Computed values

formula & symmetry & system & theory & remark & result \\
\hline
Mo2VHf2 & R-3m, #166 & - & vdW-DF3-opt2 & - & density of states within about 0.2 eV of the Fermi energy 1.116 states/eV per atom \\
TiV2MoSe6 & R3 & - & PBEsol+SOC & doubtful & density of states within about 0.2 eV of the Fermi energy 0.626 states/eV per atom; maximum spin magnetic moment on a single atom 1.783 μ_B; largest magnitude of the atomic orbital moment μL 0.027 μ_B \\
Zn4S2SeTe & R3m & - & HSE06 & - & density of states within about 0.2 eV of the Fermi energy 0.126 states/eV per atom \\
CuPtS2 & Pmna, #53 & - & GGA-PBEsol & - & density of states within about 0.2 eV of the Fermi energy 0.298 states/eV per atom; arithmetic mean of the Voigt and Reuss shear moduli 21.31 GPa; Young's modulus (Voigt–Reuss–Hill average) 60.01 GPa; VRH Poisson's ratio 0.408; isotropic aggregate VP 4.281 km/s; polycrystalline transverse sound velocity 1.687 km/s \\
PtTiHfSe6 & P3m1, #156 & - & LDA (VWN) & - & density of states within about 0.2 eV of the Fermi energy 0.221 states/eV per atom \\
Cd3Ir2Ag & P4/mmm & - & r²SCAN & - & density of states within about 0.2 eV of the Fermi energy 0.328 states/eV per atom \\
AuCo7 & Fm-3m, #225 & - & r2SCAN+rVV10 & - & density of states within about 0.2 eV of the Fermi energy 0.969 states/eV per atom; spin polarization near the Fermi level -72.84 %; maximum spin magnetic moment on a single atom 1.962 μ_B \\
ScYC & P2/m, #10 & +2.4% uniaxial strain along [010], other dimensions held & r²SCAN & - & density of states within about 0.2 eV of the Fermi energy 0.782 states/eV per atom; energy relative to the unstrained structure 6.073 meV/atom; uniaxial tensile stress (negative in compression) 3.891 GPa \\
TaNb3Mo4 & Pmmm & - & HSE06 & - & density of states within about 0.2 eV of the Fermi energy 0.535 states/eV per atom; arithmetic mean of the Voigt and Reuss shear moduli 75.48 GPa; Young's modulus (Voigt–Reuss–Hill average) 204.8 GPa; VRH Poisson's ratio 0.357; isotropic aggregate VP 5.650 km/s; polycrystalline transverse sound velocity 2.665 km/s \\
FeSi (iron monosilicide) & P6/mmm, #191 & on the lattice of FeGe & r2SCAN+rVV10 & - & density of states within about 0.2 eV of the Fermi energy 0.564 states/eV per atom; spin polarization near the Fermi level -5.57 %; maximum spin magnetic moment on a single atom 2.286 μ_B \\
SnFeMn2 & F-43m, #216 & - & HSE06 & - & density of states within about 0.2 eV of the Fermi energy 0.468 states/eV per atom; spin polarization near the Fermi level -65.53 %; maximum spin magnetic moment on a single atom 4.288 μ_B \\
Pt2AuHg3 & P4/mmm & at 3 GPa & HSE06 & - & density of states within about 0.2 eV of the Fermi energy 0.234 states/eV per atom \\